CsCl-type PdCu
functional: DFT-PBEsol
mass per unit volume: 10.86 g/cm³
average nearest-neighbor distance ⟨d_NN⟩: 2.565 Å
a-axis lattice constant: 2.962 Å
average Pd-site bond length (8 nearest neighbors): 2.565 Å
experiment: a = 2.99 Å (CsCl type)

anti-La2O3-type Mg3Sb2, +1% uniaxial strain along [11-20]
functional: DFT-r2SCAN
average lateral strain: -0.311 %

tetragonal Mo2RuCu (P4mm, #99), on the lattice of Ti2RuCu
functional: DFT-PBE
DOS near E_F (about ±0.2 eV): 1.077 states/eV per atom
Fermi velocity averaged over the Fermi surface: 2.436 10⁵ m/s

rock-salt sodium chloride
functional: HSE06@PBE
calculated band gap: 6.46 eV
experiment: band gap = 9.0 eV

trigonal AgCuTi (P3m1, #156)
functional: DFT-PBEsol
lowest q = 0 optical phonon frequency ν_opt (minus sign if imaginary): 75.09 cm⁻¹
phonon-limited in-plane resistivity ρ_ab at 300 K: 36.13 uOhm cm
c-axis resistivity due to electron-phonon scattering at 300 K: 82.74 uOhm cm
electron-phonon coupling strength λ: 1.158
conduction-electron mean free path at 300 K: 2.868 nm

Pb3SiO8 (Immm)
functional: DFT-PBEsol
remark: doubtful: the cell and its end members may not have kept one structure
mixing enthalpy with respect to P42/mnm PbO2 and P42/mnm SiO2: 122.4 meV/atom

L1₁-ordered PtCu, +3% uniaxial strain along [0001]
functional: DFT-PBEsol
(ρλ)_c: 12.25 10⁻¹⁶ Ω m²
ΔE vs. the undeformed cell: 9.970 meV/atom
σ (uniaxial, tension positive): 7.703 GPa

trigonal HfNbCN (P3m1, #156)
functional: DFT-PBE
formation energy from the elements: -1.07 eV/atom